r2SCAN predicts that the fluorine–phosphorus complex (F_C–P_C) in 4H-silicon carbide (charge-state-specific ground-state geometry) (remark: not checked against measurements) has a minimum eigenvalue of the elastic dipole tensor P(q = +2), electron chemical potential at the VBM (positive for a defect that expands the host) of 9.1 eV, a middle principal elastic dipole moment at charge +2, Fermi level at VBM (sign convention: positive expands the crystal) of 19.4 eV and a highest elastic dipole principal value for the defect with charge +2, Fermi level at the top of the valence band (expansion positive) of 37.1 eV.
HSE06 predicts that potassium in an interstitial position (Kᵢ) in ferroelectric orthorhombic hafnium oxide (in the most stable geometry along its diffusion pathway) (remark: a rival form or path lies close; not checked against measurements) has a minimum eigenvalue of the elastic dipole tensor P(q = +1), electron chemical potential at the VBM (positive for a defect that expands the host) of 15.9 eV, a middle principal elastic dipole moment at charge +1, Fermi level at VBM (sign convention: positive expands the crystal) of 26.8 eV and a highest elastic dipole principal value for the defect with charge +1, Fermi level at the top of the valence band (expansion positive) of 35.0 eV.
DD-r2SCAN gives P on N's site in wurtzite AlN [P63mc] (in its lowest form at each charge) (remark: not checked against measurements) a minimum eigenvalue of the elastic dipole tensor P(q = +2), electron chemical potential at the VBM (positive for a defect that expands the host) of 4.0 eV, a middle principal elastic dipole moment at charge +2, Fermi level at VBM (sign convention: positive expands the crystal) of 18.6 eV and a highest elastic dipole principal value for the defect with charge +2, Fermi level at the top of the valence band (expansion positive) of 32.9 eV.